Simulation summary

Formula & Space group & Case & Method & Remark & Result \\
\hline
V_O + 2H defect close to the β-Ga$_2$O$_3$($\bar{2}$01)/amorphous Al$_2$O$_3$ interface & - & 3.3 Å into the β-Ga2O3 from interface 1 & r2SCAN & one site in one model; includes a wider rearrangement of the stack; its depth differs with its charge; not checked against measurements & binding energy (positive if bound) relative to 2 free H atoms (charge +2 before and after) 5.90 eV; binding energy (positive if bound) relative to 2 free H atoms (Fermi level at mid-gap of β-Ga2O3) 5.90 eV; binding energy (positive if bound) relative to 2 free H atoms (Fermi level at the CBM of β-Ga2O3) 4.11 eV \\
Zn_Mo in MoSi$_2$(110) (tetragonal, Mo/Si termination, site depth 0.1 Å) & - & - & rev-vdW-DF2 & - & height of Zn above the clean surface's top atoms -0.10 Å; displacement of Zn from the lattice site 0.00 Å; distance from Zn to the nearest Si 2.60 Å; distance from Zn to the nearest Mo 3.13 Å; Bader charge of Zn 0.09 e; largest displacement of a host atom 0.09 Å \\
hydroxylated monoclinic ZrO$_2$(001) surface with a bridging OH density of 7.5 nm⁻² & - & reaction O-H* + AlCl3 → O-AlCl2* + HCl (first ligand exchange), 1.07 nm² cell & r2SCAN+rVV10 & not checked against measurements & adsorption energy before reaction (negative if bound) -2.84 eV; reaction energy (from the separated reactants to the separated products) -1.93 eV; reaction energy (from the separated reactants to the separated products, at the best site found) -2.41 eV; reaction energy (from the separated reactants to the adsorbed products, before desorption) -2.48 eV; desorption energy of the gaseous product 0.55 eV \\
MgO & Fm-3m & Li on Mg's site next to Li on Mg's site, in its lowest form at each charge & HSEsol & the supercell may bias an open shell's anisotropy; not checked against measurements & slope of the formation energy with tensile biaxial strain in the (001) plane (charge 0, minimum over orientations) -37 meV/%; slope of the formation energy with tensile biaxial strain in the (001) plane (charge 0, maximum over orientations) 3 meV/%; slope of the formation energy with tensile strain under uniaxial stress along [110] (charge 0, minimum over orientations) -73 meV/%; slope of the formation energy with tensile strain under uniaxial stress along [110] (charge 0, maximum over orientations) 38 meV/% \\
HCl-modified hydroxylated m-HfO$_2$($\bar{1}$11) (2.3 terminal + 2.3 bridging OH/nm², plus 0.8 HCl/nm²) & - & recoil ejection of HfCl from the surface, kick along the outward normal to the group HfCl as a whole, which has 6 Hf-O bonds to the surface and whose Hf lies 2.41 Å below the highest atom, 1.31 nm² cell at 0 K & HSE06 on r2SCAN geometries & not checked against measurements & frozen-atom removal energy (to take neutral HfCl far away with every atom frozen) 21.63 eV \\
BAs (F-43m) at 3.12% S occupancy of the As site (1.1×10²¹ S atoms per cm³) & - & periodic array of neutral dopants, at the undoped r2SCAN lattice, no spin-orbit coupling & HSE06 on r2SCAN geometries & this method missed its lab check & calculated change in the band gap (undoped host with as many electrons in jellium) -0.030 eV; optical effective mass (undoped host with as many electrons in jellium) 0.366 m_e; unscreened plasma energy (undoped host with as many electrons in jellium) 2.07 eV \\
ScAl$_7$N$_8$ & Cm & Gd$_\text{Sc}$, an ordered alloy & r2SCAN & - & unpaired electrons outside 4f shells (charge +1) 1; unpaired electrons outside 4f shells (charge 0) 0.0 \\
aqueous cleavage of the Si-As bond of SiF3-AsH2 (a cluster model of arsenic-doped silicon) by water & - & 3 further explicit waters, in pure water, associative path & DLPNO-CCSD(T)/CBS//B3LYP-D4 plus ωB97M-V/SMD solvation & this method missed its lab check & Gibbs energy of the reactant complex relative to the separated reactants (25 °C) 34.9 kJ/mol; Gibbs energy of the first intermediate relative to the separated reactants (adduct, 25 °C) 27.1 kJ/mol; Gibbs energy of the second intermediate relative to the separated reactants (adduct, 25 °C) 33.1 kJ/mol; Gibbs energy of the third transition state relative to the separated reactants (Si-As breaks and 2 H transfers, 25 °C) 68.1 kJ/mol; Gibbs energy of the product complex relative to the separated reactants (25 °C) -44.4 kJ/mol \\
β-Si3N4(10-10) with 4.5 NH2 and 4.5 NH per nm² & - & band of the symmetric N-H stretch of hydrogen-bonded NH2 bonded to Si (2 modes per cell) at the reacting site before the step N-H* + SiMe3(NMe2) → N-SiMe3* + HNMe2, 1.3 nm² cell & PBEsol & such values missed their lab check in r2SCAN+rVV10 & harmonic wavenumber (intensity-weighted mean) 3268 cm-1 \\
polar Pca2₁ phase of Hf$_{0.5}$Zr$_{0.5}$O$_2$ with 3.12 cat.% Ba and compensating vacancies on 1.56% of O sites & - & clamped to the polar phase's (111) plane at +2% biaxial strain, in its own lowest orientation, one quasi-random Zr16Hf15BaO63 cell & r2SCAN+rVV10 & not checked against measurements & shortest edge of the pseudocubic cell 5.086 Å; middle edge of the pseudocubic cell 5.121 Å; longest edge of the pseudocubic cell 5.318 Å \\
cleavage of hydrogen from surface-bound SiHBr, with SiBr and H both staying adsorbed, on Mo$_5$Si$_3$(110) terminated by silicon & - & - & rev-vdW-DF2 & not checked against measurements & reaction energy (each species adsorbed separately) -0.24 eV \\
FeAl & Pm-3m & cleavage on the (211) plane, a cut that shares one atomic plane's atoms between the two sides, with Al outermost on one side and Fe on the other & RPBE on rescaled r2SCAN geometries & not checked against measurements & relaxed work of separation (both faces together, in the 1×1 cell) 4.48 J/m² \\
gas-phase reaction Si(OCH$_3$)$_4$ + HI → SiI(OCH$_3$)$_3$ + CH$_3$OH & - & - & ωB97M-V//ωB97X-D3(BJ) & - & Eckart tunneling factor at the highest transition state (100 °C) 1; Eckart tunneling factor at the highest transition state (200 °C) 1; Eckart tunneling factor at the highest transition state (300 °C) 1; Eckart tunneling factor at the highest transition state (400 °C) 1 \\
cyclo[C(CHCH$_3$)CHCHCHCH]* -> cyclo[C(CHCH$_2$)CHCHCHCH]* + H* on Al-terminated NiAl(100) & - & - & harmonic transition-state theory on optB88-vdW//rev-vdW-DF2 & the same calculation in rev-vdW-DF2 missed its lab check on barriers; the barrier may be too low, as DFT didn't follow the whole path & log10 of the forward rate constant in s⁻¹ (200 °C) 5.4; log10 of the forward rate constant in s⁻¹ (300 °C) 6.6; log10 of the forward rate constant in s⁻¹ (400 °C) 7.4; log10 of the backward rate constant in s⁻¹ (300 °C, per site at unit coverages) 2.0; log10 of the reaction probability per collision from the gas (300 °C) 0.0 \\
Ta substituting for Al at the Σ5 (310)[001] symmetric tilt grain boundary in CsCl-type RhAl & - & one solute atom per 0.84 nm² & r2SCAN & not checked against measurements & Rice-Wang change in the work of separation per solute atom (negative if embrittling) (solute at its most stable site on either fracture surface) -0.04 eV; change in the work of separation per area (solute at its most stable site on either fracture surface) -0.01 J/m²; free-surface segregation energy from a substitutional site in bulk RhAl (negative if bound) (solute at its most stable site on either fracture surface) -1.11 eV \\
Si-site vacancy in the interface region of SiO$_2$ on a 4H-SiC(1$\bar{1}$00) substrate & - & 3.7 Å into the 4H-SiC from interface 1, at a site bonded to 4 C & HSE06 & one site in one model; one charge is only metastable; this method missed its lab check & vertical level above valence band of 4H-SiC (charge -3 to -4) 3.71 eV; relaxation energy after the vertical transition (charge -3 to -4) 0.40 eV; vertical level above valence band of 4H-SiC (charge -4 to -3) 2.95 eV; relaxation energy after the vertical transition (charge -4 to -3) 0.35 eV; mass-weighted displacement ΔQ between the charge states (-3/-4) 0.8 amu^½ Å \\
the reaction HCHO* → CH2* + O* on Rh(111) precovered with 6.0 Cl per nm² & - & 1.01 nm² cell & RPBE//rev-vdW-DF2 & - & activation barrier from the adsorbed reactant 1.51 eV; reverse activation barrier from the separately adsorbed products 1.15 eV; energy of the transition state relative to the gas-phase reactant 1.53 eV; energy of the transition state less that on the clean surface, both relative to the gas 0.75 eV \\
tin interstitial in amorphous LaAlO$_3$ & - & charge +2, mean over cells & r2SCAN & a learned potential made the glass & Bader charge of Sn (at the transition state of migration) 1.35 e; net spin moment (at the transition state of migration) 0.0 μB; distance from Sn to its nearest atom (at the transition state of migration) 2.04 Å; strain energy of the glass (at the transition state of migration) 5.32 eV \\
amorphous In-Ga oxide (In:Ga = 3:1) & - & In atom (neighbours O at 2.04, 2.15, 2.17, 2.21 and 2.27 Å; nearest metal Ga at 2.97 Å; 2.4 Å from the defect) at an O vacancy (charge +2; the missing O was bonded to 2 In and 1 Ga; nearest metals In at 2.3 Å, Ga at 2.3 Å, In at 2.4 Å, Ga at 3.2 Å and In at 3.4 Å) & r2SCAN & such values missed their lab check, which had only other elements; a learned potential made the glass; includes a lasting rearrangement of the glass & quadrupole coupling C_Q of ¹¹⁵In 347 MHz; field-gradient asymmetry η 0.57 \\
non-crystalline Hf$_2$Si$_2$O$_5$N$_2$ & - & reaction Si-O + NH3 → Si-NH2 + H-O of one molecule with one Si-O bond, at one 1.65 Å bond picked as typical, with the attacked Si bonded to 2 O and 2 N, and the leaving O to 1 Si and 2 Hf at angles of 85° and 133° to the bond, before the molecule comes & r2SCAN+rVV10 & a learned potential made the glass & Bader charge of the attacked Si 3.14 e; Bader charge of the leaving O -1.48 e \\
oxidation of the germanium model compound Ge(OH)$_2$F–GeH$_3$ at its Ge–Ge bond by the HO$_2$⁻ anion in water & - & 3 further explicit waters, etchant at 1 mol/L, multistep oxidation & ωB97M-V/SMD//B3LYP-D4 & this method missed its lab check; probably too high, as this functional overestimates saddles with a long O-O bond & Gibbs energy of the second transition state relative to the separated reactants (Ge-O forms, Ge-Ge breaks and O-O breaks, 25 °C) 60.2 kJ/mol \\
non-crystalline GeSe$_2$ & - & one HCl molecule, at one cell's bottleneck, in a ring of 10 Ge and 10 Se atoms, centred 2.49 Å from the nearest atom of the undisturbed glass, closest contact H to Se 2.03 Å & transition-state theory on r2SCAN+rVV10 & not checked against measurements; a learned potential made the glass; uncertain by an order of magnitude or more; a real film may be far more permeable & log10 of the permeability in mol/(m s Pa) (that cell's, dilute gas, 200 °C) -18.4; log10 of the permeability in mol/(m s Pa) (that cell's, dilute gas, 400 °C) -17.5 \\
GaN(0001) with 75 % Cl coverage relative to top-layer Ga & - & etch step *GaCl2 + *N + HF(g) + HF(g) → *GaCl2-F + *N-H + HF(g), where F is shared with Ga and Ga (HF splitting its H-F bond over GaCl2 and N, with a second HF as the proton's relay), 1.05 nm² cell & RPBE//r2SCAN+rVV10 & not checked against measurements; a better way to the gas may need less; other bonds change too; the polar slab has an unscreened field; the product isn't quite the equation's & desorption energy of the gaseous product -0.38 eV \\
a-Ga-Zn-O (cation ratio Ga:Zn = 5:1) & - & Ga atom (bonded to 6 O at 1.97 to 2.20 Å), defect-free, quenched sample 3 & r2SCAN & such values missed their lab check; a learned potential made the glass & quadrupole coupling C_Q of ⁷¹Ga -8.1 MHz; field-gradient asymmetry η 0.79 \\